Crystal & Space group & System & Functional & Remark & Result \\
\hline
LiGaSe2 & P-4m2, tetragonal & - & PBEsol+D3(BJ) & - & stiffness matrix element C33 60.39 GPa; stiffness matrix element C44 14.10 GPa; ν_H 0.343; longitudinal wave velocity of the polycrystalline aggregate 3.901 km/s; shear sound speed (polycrystalline) 1.909 km/s; Debye temperature from elastic constants 228.3 K \\
Rb2Ag2HfSe4 & C222, orthorhombic & - & GGA-PBEsol & - & average electron effective mass 0.30 mₑ \\
Y2Ru3Cu & R-3m, rhombohedral & +2.4% biaxial strain parallel to (0001) & WC & - & electronic DOS in a window of about ±0.2 eV centered on the Fermi energy 1.166 states/eV per atom \\
BiSF & P3m1 & - & r2SCAN+D3(BJ) & - & theoretical lowest direct band-gap energy E_dir 1.862 eV \\
F & Fmmm, orthorhombic & - & HSE06+D3 & - & maximum distance from F to its first-shell neighbors 1.389 angstrom \\
CdZrSi2O7 & C2, monoclinic & under uniaxial strain of -4.5% in the [100] direction & G0W0+BSE & - & exciton binding energy (lowest direct state) 0.604 eV; first bright exciton energy E_X 5.961 eV; 589 nm refractive index with excitonic contributions included 1.836 \\
FePt2Pd6 & C2/m & - & MACE-MPA-0 (machine-learned potential) & - & V/N 15 Å³ per atom \\
Zn6SSe4Te & P3m1, trigonal & - & GGA-PBEsol & - & cell parameter a 4.002 angstrom; c-axis length 19.72 angstrom; D_calc 5.269 g cm⁻³; ⟨d_NN⟩ 2.430 angstrom \\
Ge2SeTe & Pmn21, orthorhombic & +1.2% biaxial strain parallel to (010) & evGW0@r2SCAN & - & theoretical lowest direct band-gap energy E_dir 1.105 eV \\
LuBiO4 & P21/c, monoclinic & - & WC & doubtful: it includes the strain energy of another functional's geometry & heat of formation -2.0 eV per atom \\
Re5Ga & Cmmm, orthorhombic & in the unit cell of Mn5Ga & GGA-PBEsol & - & electronic DOS in a window of about ±0.2 eV centered on the Fermi energy 0.584 states/eV per atom \\
WCr2PtC & P4/mmm, tetragonal & - & GGA-PBEsol & - & theoretical band-gap energy 0.0 eV \\
AlB3N4 & Cm, monoclinic & - & DFT-LDA & - & average electron effective mass 0.70 mₑ \\
LaYSn2Sb2O12 & P31m, trigonal & +2.25% biaxial strain parallel to (0001) & r²SCAN & - & out-of-plane strain normal to (0001) -2.648 % \\
BaB2GeO6 & R-3 & - & SCAN+rVV10 & - & heat of formation -2.7 eV per atom \\
NaGaBi & C2/m, monoclinic & shear strain of +3.6% between the [100] and [010] directions & r²SCAN & doubtful: the cell may not be fully relaxed & tangential stress 0.202 GPa \\